{"compound": "CsPN2", "space_group": "Fd-3m", "method": "N12-SX", "me* [mₑ]": 0.36}
{"compound": "Li3PSSe3", "space_group": "Cm", "method": "HSE06", "remark": "without LO-TO splitting", "ω_max(Γ) [cm-1]": 528}